Compound; Method; Remark; 298 K reaction enthalpy [kJ mol⁻¹]
the gas-phase ligand exchange Nb(CH3)3Cl2 + SiH3N(CH3)2 → Nb(N(CH3)2)(CH3)3Cl + SiH3Cl; PW6B95-D3(BJ)//ωB97X-D3(BJ); not checked against measurements; 21.1